Calculated properties

[the study of adsorption in BEEF-vdW (on RPBE's structures)] ZrHf₃O (space group R3̄), (42̄2̄3) facet, slab: large: spread of the adsorption energy of H over BEEF-vdW's ensemble = 0.07 eV
[r²SCAN] Al₁₆Ga₁₆As₃₁N (space group Fmm2), (010) facet: surface energy = 0.8 J/m2
[r2SCAN+rVV10] ordered Mg₀.₂Hg₀.₈Te (space group I4̄m2), interstitial Zn atom (remark: with one Hg atom pushed out of its site, may include the filling of a band): voltage for one added Zn atom = -0.34 V
[r²SCAN] Hf₆CuN₄ (space group Cmcm): elongation of the equilibrium shape = 1.12, flatness of the equilibrium shape = 1.039, share of the equilibrium shape on its main form of face = 49 %, mean surface energy of the equilibrium shape = 2.00 J/m², formation energy of a 5 nm particle = -1.243 eV per atom, sphericity of the equilibrium shape = 0.89
[HSE] K₂SiS₃ (space group C2/m): volume = 28 Å³/atom
[HSE] layered perovskite TiLaNaO₄: net moment = 0.0 μB/atom
[r²SCAN] Ag16In8B8OS31 (space group P1), (11-1) surface: surface energy = 0.3 J/m2
[r²SCAN] GaSmSb₂ (space group C222₁), (131) facet (remark: on the Ga side of (131), C nearest to Ga, O to Sm, at a higher saddle than the lowest, with the bond at 1.22 Å): transition-state energy for splitting CO2 in r2SCAN = 0.14 eV